Crystal & Space group & System & Theory & Remark & Result & measured \\
\hline
Sc2Y2AlN5 & R3m & - & MACE-MPA-0 (machine-learned potential) & - & V/N 12 Å^3/atom & - \\
F1 I1 Pb1 & - & 2D sheet, +1.5% biaxial strain in its plane & vdW-DF-cx & - & valence band maximum below the vacuum level 6.6 eV & - \\
Mn2 Se1 Te1 & R3m, No. 160 & no spin & DFT-PBEsol & - & lattice parameter a 3.746 angstrom; lattice parameter c 19.44 angstrom; density ρ 6.672 g/cm^3; mean NN distance 2.295 angstrom & - \\
YScIn2N4 & R-3m & - & DFT (r2SCAN) & without LO-TO splitting & highest-frequency Γ mode without LO–TO splitting 596 cm⁻¹ & - \\
KLaHfScO6 & F-43m & - & MACE-MPA-0 (machine-learned potential) & - & V/N 14 Å^3/atom & - \\
Hf1 O8 Ti3 & Imm2, No. 44 & - & SevenNet-l3i5 (machine-learned potential) & - & V/N 11 Å^3/atom & - \\
Al1 Ga1 N3 Sc1 & P3m1, No. 156 & - & hybrid DFT (HSE06) & - & calculated energy band gap 3.8 eV & - \\
Ga1 N2 Y1 & P$\bar{4}$m2, No. 115 & - & SevenNet-0 (machine-learned potential) & - & incompressibility 111 GPa & - \\
Cs1 F6 Hf1 K1 & P3m1, No. 156 & +2.4% biaxial strain in the (0001) plane & DFT-PBEsol & - & relative change in the (0001) interplanar spacing -1.826 % & - \\
Sr4Gd3Cu3 & P63mc & - & PBE+U & - & enthalpy of formation 0.0 eV atom⁻¹ & - \\
Al8 Cd2 Ni1 Pt1 & P2/m, No. 10 & +1.5% biaxial strain in the (001) plane, other dimensions held & DFT-PBEsol & - & mean density of states in a window of roughly ±0.4 eV centred on E$_F$ 0.319 states/eV per atom; total energy per atom referenced to zero strain 5.173 meV/atom; ⟨σ$_∥$⟩ (tension positive) 3.023 GPa & - \\
monoclinic hafnia & P2$_1$/c, No. 14 & +1% uniaxial strain along [010] & DFT-PBE & - & average Poisson strain -0.395 % & - \\
wurtzite mercuric telluride & - & - & DFT-PBEsol & - & density ρ 7.867 g/cm^3; mean NN distance 2.821 angstrom; lattice parameter a 4.602 angstrom; lattice parameter c 7.553 angstrom; Hg-site bond length averaged over the 4 nearest neighbours 2.823 angstrom & HgTe (F-43m): density = 8.079 g/cm³ (single crystal, 290 K) \\
Pt3GeSi & Cmcm & -3% biaxial strain in the (001) plane, other dimensions held & DFT-PBE & doubtful & mean density of states in a window of roughly ±0.2 eV centred on E$_F$ 0.319 states/eV per atom; total energy per atom referenced to zero strain 37.19 meV/atom & - \\
Al6 Ga1 In1 N8 & Pm, No. 6 & +1.2% uniaxial strain along [010] & PET-MAD-S 1.6 (machine-learned potential) & - & total energy per atom referenced to zero strain 1.457 meV/atom; σ (uniaxial, tension positive) 3.507 GPa & - \\
Ba2 O6 Pr1 Sb1 & Fm$\bar{3}$m, No. 225 & - & DFT (r2SCAN) & - & spin polarization ratio near the Fermi energy 100 %; maximum site-projected spin moment 1.798 Bohr magnetons & - \\